| Formula | Space group | Method | Remark | Mixing enthalpy with respect to Cm Be2Zn3Se2Te3 and Cm Be2Zn3S2Te3 [meV per atom] |
|---|---|---|---|---|
| Zn6Be4Se3STe6 | Pm | DFT-PBE | doubtful: the cell and its end members may not have kept one structure | 5.154 |
| Zn3Be2SeSTe3 | Pm | HSEsol | doubtful: it includes the strain energy of another functional's geometry | 0.725 |